Calculated properties

Compound & Symmetry & System & Method & E$_{surf}$ [J m⁻²] \\
\hline
Co$_3$Ag$_2$Al & C2/m, #12 & (100) surface plane, film thickness 4.1 Å & DFT-PBEsol & 1.86 \\